Calculated properties

compound & symmetry & method & mean Te-site bond distance (CN = 6) [angstrom] \\
\hline
ordered CaSn$_{0.5}$Ge$_{0.5}$Te$_{2}$ & P2/m & hybrid DFT (HSE06) & 3.154 \\
Ba$_{3}$Sr$_{3}$Te$_{2}$Se$_{4}$ & C2 & DFT (r2SCAN) & 3.375 \\